Simulation summary

* Cs2MnBr4Cl2 in I4/mmm: r²SCAN+U+rVV10 cell volume per atom 31 A^3/atom